Simulation summary

hexagonal WAl5 in No. 182
functional: DFT (r2SCAN)
Tc with μ* = 0.10: 0.00 K
Tc with μ* = 0.16: 0.00 K

Ca4Bi2O in I4/mmm, holes
functional: r²SCAN + spin-orbit coupling
remark: The undoped crystal's own electrons and holes change the coefficient by 10 μV/K or more up to 10¹⁸ per cm³ at 900 K, and the second set's often at heavier doping and lower temperature too. Those values hang on the gap, and on giving electrons and holes the same relaxation time. r2SCAN usually makes a gap too narrow. HSE06 gives these bands a gap of 0.87 eV
thermoelectric power (TEP) at 600 K with doping of 1e+18 per cubic centimetre: 476 uV/K
thermoelectric power (TEP) at 600 K with doping of 1e+19 per cubic centimetre: 284 uV/K
thermoelectric power (TEP) at 600 K with doping of 1e+20 per cubic centimetre: 119 uV/K

monoclinic RbSbO2 in No. 15, p-type transport
functional: r²SCAN + spin-orbit coupling
thermoelectric power (TEP) at 900 K with doping of 1e+18 per cubic centimetre: 809 uV/K
thermoelectric power (TEP) at 900 K with doping of 1e+19 per cubic centimetre: 610 uV/K
thermoelectric power (TEP) at 900 K with doping of 1e+20 per cubic centimetre: 412 uV/K
thermoelectric power (TEP) at 900 K with doping of 1e+21 per cubic centimetre: 210 uV/K

tetragonal Ba2Ca2BiSbS in No. 107
functional: r²SCAN+rVV10 and r²SCAN
C11: 90.9 GPa
C12: 14.6 GPa
C13: 11.7 GPa
C33: 82.7 GPa
C44: 16.5 GPa
C66: 26.6 GPa

Al2(CN2)3 in R-3c
functional: DFT (r2SCAN)
vibrational free energy F_vib at T = 50 K: 123 meV atom⁻¹
vibrational free energy F_vib at T = 100 K: 123 meV atom⁻¹
vibrational free energy F_vib at T = 200 K: 118 meV atom⁻¹
vibrational free energy F_vib at T = 298 K: 109 meV atom⁻¹
vibrational free energy F_vib at T = 600 K: 51 meV atom⁻¹
vibrational free energy F_vib at T = 1000 K: -73 meV atom⁻¹

InCrO3 in R-3
functional: r²SCAN+U
one-dimensional r.m.s. amplitude of vibration of indium atoms at 0 K: 0.032 Å
one-dimensional r.m.s. amplitude of vibration of chromium atoms at 0 K: 0.035 Å
one-dimensional r.m.s. amplitude of vibration of oxygen atoms at 0 K: 0.052 Å

tetragonal Nd2MoO6 in No. 142
functional: DFT (r2SCAN)
average phonon frequency of the Nd atoms: 143 cm-1
average phonon frequency of the Mo atoms: 277 cm-1
average phonon frequency of the O atoms: 425 cm-1

monoclinic RbAuBr3 in No. 12
functional: r²SCAN+rVV10
formation energy from the elements: -1.0 eV/atom

eta2-CuAl in C2/m
functional: DFT (r2SCAN)
average linear CTE at 1000 K: 14.2 ×10⁻⁶ K⁻¹

monoclinic Cu2Al2TeS3 in No. 5
functional: DFT (r2SCAN)
r.m.s. amplitude of vibration of copper parallel to the a axis at 298 K: 0.120 Å
r.m.s. amplitude of vibration of copper parallel to the b axis at 298 K: 0.127 Å
square root of the c-axis mean-square displacement (MSD) of Cu at 298 K: 0.125 Å
r.m.s. amplitude of vibration of aluminum parallel to the a axis at 298 K: 0.091 Å
r.m.s. amplitude of vibration of aluminum parallel to the b axis at 298 K: 0.092 Å
square root of the c-axis mean-square displacement (MSD) of Al at 298 K: 0.096 Å

rhombohedral MgPt3(SO4)6 in No. 146
functional: DFT (r2SCAN)
highest phonon frequency ω_max: 1314 cm-1
highest longitudinal-optic mode frequency at the Brillouin zone centre: 1314 cm-1
mean phonon frequency: 508 cm-1
Debye temperature from the first moment of the phonon density of states: 975 K
width of the largest phonon bandgap: 213 cm-1
zero-point energy (ZPE): 94.5 meV atom⁻¹

monoclinic Ag3GeP7 in No. 11, at T = 300 K
functional: DFT (r2SCAN)
median mean free path of heat carriers: 53 nm
median group velocity of heat-carrying phonons: 2.5 km/s
median relaxation time τ of the heat carriers: 18 ps

monoclinic CuAl5Se8 in No. 5
functional: DFT (r2SCAN)
electron-phonon contribution to the band gap temperature coefficient at room temperature (fixed lattice): -0.49 meV/K
band gap ZPR at fixed lattice parameters: -114 meV
electron-phonon renormalization of the band gap at room temperature (fixed lattice): -215 meV

orthorhombic CsNa2BO3 in No. 59, p-type transport
functional: r²SCAN + spin-orbit coupling
thermoelectric power (TEP) at 600 K with doping of 1e+18 per cubic centimetre: 806 uV/K
thermoelectric power (TEP) at 600 K with doping of 1e+19 per cubic centimetre: 608 uV/K
thermoelectric power (TEP) at 600 K with doping of 1e+20 per cubic centimetre: 410 uV/K
thermoelectric power (TEP) at 600 K with doping of 1e+21 per cubic centimetre: 213 uV/K

tetragonal BaFe4Sb2O12 in No. 87
functional: hybrid DFT (HSE06)
optical permittivity ε_opt: 4.32
index of refraction (n): 2.08
n_max − n_min: 0.118
electronic zero-frequency reflectivity R(0): 0.123
electronic part of the polarisability (αel): 29.9 Å³ per formula unit

monoclinic KH3PO3F in No. 14, electrons in the conduction band
functional: r²SCAN + spin-orbit coupling
thermoelectric power (TEP) at 600 K with doping of 1e+18 per cubic centimetre: -725 uV/K
thermoelectric power (TEP) at 600 K with doping of 1e+19 per cubic centimetre: -527 uV/K
thermoelectric power (TEP) at 600 K with doping of 1e+20 per cubic centimetre: -328 uV/K
thermoelectric power (TEP) at 600 K with doping of 1e+21 per cubic centimetre: -134 uV/K